First-principles data

With HSE06 hybrid DFT, we obtain for C16H24N6O6S2 [P-1] a theoretical min. direct gap of 5.17 eV and a theoretical E_gap with SO coupling of 5.04 eV.
Calculations on Cs2K2CdSb2 [R-3m] with HSE06 hybrid DFT yield a theoretical min. direct gap of 1.43 eV, a theoretical E_gap with SO coupling of 1.25 eV and a theoretical Eg^dir (with SOC) of 1.25 eV.
Calculations on Sr2InGaO5 [Cmc21] with HSE06 hybrid DFT yield a theoretical min. direct gap of 3.98 eV and a theoretical E_gap with SO coupling of 3.88 eV.
With r2SCAN meta-GGA, we obtain for RbTl(H2PO4)2 [P2_1] a theoretical min. direct gap of 4.98 eV and a theoretical E_gap with SO coupling of 4.66 eV.
Calculations on KTlAg2I4 [I222] with r²SCAN+rVV10 yield a theoretical min. direct gap of 2.78 eV and a theoretical E_gap with SO coupling of 2.10 eV.
Calculations on Ca3Ru2O7 [P2/c] with HSE06 hybrid DFT yield a theoretical min. direct gap of 0.42 eV.
With HSE06 hybrid DFT, we obtain for MgPdO3 [R3c] a theoretical min. direct gap of 2.14 eV and a theoretical E_gap with SO coupling of 2.14 eV.
Calculations on RbLuMnSe3 [Cmcm] with HSE06 hybrid DFT yield a theoretical min. direct gap of 3.10 eV.